r²SCAN shifted to the HSE06 gap predicts that K2PbCuF8 [P-1, No. 2] has a direct optical absorption onset E_onset at 1 μm⁻¹ of 4.65 eV, a calculated blueshift of the absorption onset from the bandgap of 0.74 eV, a direct optical absorption onset E_onset at 10 μm⁻¹ of 6.59 eV, an optical absorption coefficient for vertical transitions at a wavelength of 589 nm of 0.00 per μm and a photovoltaic efficiency limit of a 0.5 μm film from direct optical transitions of 0.0 %.
r²SCAN+rVV10 shifted to the HSE06 gap predicts that Ca4Te3Br2 [C2/m, No. 12] has a direct optical absorption onset E_onset at 1 μm⁻¹ of 3.41 eV, a calculated blueshift of the absorption onset from the bandgap of 0.44 eV, a direct optical absorption onset E_onset at 10 μm⁻¹ of 3.74 eV, an optical absorption coefficient for vertical transitions at a wavelength of 589 nm of 0.00 per μm and a photovoltaic efficiency limit of a 0.5 μm film from direct optical transitions of 1.5 %.
r²SCAN+U shifted to the HSE06 gap predicts that FeAsO4 [I-4, No. 82] has a direct optical absorption onset E_onset at 1 μm⁻¹ of 4.62 eV, a calculated blueshift of the absorption onset from the bandgap of 0.12 eV, a direct optical absorption onset E_onset at 10 μm⁻¹ of 4.76 eV, an optical absorption coefficient for vertical transitions at a wavelength of 589 nm of 0.00 per μm and a photovoltaic efficiency limit of a 0.5 μm film from direct optical transitions of 0.0 %.
r²SCAN shifted to the HSE06 gap predicts that Na3TlRh2O6 [C2/m, No. 12] has a direct optical absorption onset E_onset at 1 μm⁻¹ of 3.09 eV, a calculated blueshift of the absorption onset from the bandgap of 0.39 eV, a direct optical absorption onset E_onset at 10 μm⁻¹ of 3.28 eV, an optical absorption coefficient for vertical transitions at a wavelength of 589 nm of 0.00 per μm and a photovoltaic efficiency limit of a 0.5 μm film from direct optical transitions of 3.0 %.
r²SCAN shifted to the HSE06 gap gives AgScW2O8 [C2/c] a direct optical absorption onset E_onset at 1 μm⁻¹ of 3.54 eV, a calculated blueshift of the absorption onset from the bandgap of 0.21 eV, a direct optical absorption onset E_onset at 10 μm⁻¹ of 3.85 eV, an optical absorption coefficient for vertical transitions at a wavelength of 589 nm of 0.00 per μm and a photovoltaic efficiency limit of a 0.5 μm film from direct optical transitions of 1.0 %.
r²SCAN shifted to the HSE06 gap gives Rb3LaV2O8 [P21/m] a direct optical absorption onset E_onset at 1 μm⁻¹ of 5.38 eV, a calculated blueshift of the absorption onset from the bandgap of 0.05 eV, a direct optical absorption onset E_onset at 10 μm⁻¹ of 5.49 eV, an optical absorption coefficient for vertical transitions at a wavelength of 589 nm of 0.00 per μm and a photovoltaic efficiency limit of a 0.5 μm film from direct optical transitions of 0.0 %.
r²SCAN+rVV10 shifted to the HSE06 gap predicts that C16H11BrN2O3 [P-1, No. 2] has a direct optical absorption onset E_onset at 1 μm⁻¹ of 2.92 eV, a calculated blueshift of the absorption onset from the bandgap of 0.08 eV, a direct optical absorption onset E_onset at 10 μm⁻¹ of 3.02 eV, an optical absorption coefficient for vertical transitions at a wavelength of 589 nm of 0.00 per μm and a photovoltaic efficiency limit of a 0.5 μm film from direct optical transitions of 5.2 %.
r²SCAN shifted to the HSE06 gap gives NaNdCu2F8 [I422, No. 97] (remark: 4f levels left out) a direct optical absorption onset E_onset at 1 μm⁻¹ of 5.66 eV, a calculated blueshift of the absorption onset from the bandgap of 0.08 eV, a direct optical absorption onset E_onset at 10 μm⁻¹ of 5.88 eV, an optical absorption coefficient for vertical transitions at a wavelength of 589 nm of 0.00 per μm and a photovoltaic efficiency limit of a 0.5 μm film from direct optical transitions of 0.0 %.